DFT results

Formula	Symmetry	Method	Shear modulus [GPa]	Young's modulus [GPa]
AlHSiO4	P2/m	r2SCAN	202	482
Cr$_3$Sb$_5$O$_{16}$	C2/c	r2SCAN+U	101	253
Dy$_7$O$_9$F$_3$	R3	r2SCAN	66	172
LaAsO$_4$	I4$_1$/a	r2SCAN	52	138
InSe	P-3m1	r2SCAN+rVV10	15	39
Cd$_3$Zn$_7$Cl$_{16}$	P2$_1$/m	r2SCAN+rVV10	10	26
CsPt6Te2	Fmmm	r2SCAN+rVV10	23	62
LiMoO$_2$(AsO$_4$)	Pna2$_1$	r2SCAN+rVV10	55	135
MgSi$_4$C$_4$O	R3m	r2SCAN+rVV10	173	406
Ca$_3$Ag$_3$Zn$_8$	Immm	r2SCAN	28	73
WNi$_6$Sb	P-3m1	r2SCAN	78	208
CaTi$_4$Sn$_3$O$_{12}$	Pmmn	r2SCAN	46	115